Compound  Theory  Ta-N distance in the transition state (breaking bond) [Å]  Magnitude of the transition state's imaginary frequency (rigid slab) [cm-1]  Net Bader charge on the adsorbate in the transition state [e]  Zero-point correction to the forward barrier [eV]
reaction TaHCp2(NH)* → TaHCp2* + NH* on N-terminated ε-TaN(10-11)  rev-vdW-DF2  2.79  75  -1.23  -0.04